DFT results

r²SCAN+rVV10 predicts that the reaction O-InEt2* + H2O → O-InEt(OH)* + C2H6 (co-reactant's ligand exchange; following O-H* + InEt3 → O-InEt2* + C2H6; the grafted In is bonded to one O and one OH of the surface) on hydroxylated rutile SnO2(110), with 4.7 terminal OH and 4.7 bridging OH per nm² (1.29 nm² cell) (remark: sensitive to the slab's thickness) has a r(In-O), bond formed, in the product geometry of 2.07 Å and a r(H-O), bond formed, in the product geometry of 1.00 Å.